DFT results

Q: What does r²SCAN give for RhCaAsF (space group P4/nmm)?
A: The states at the Fermi level is 0.45 per eV per atom.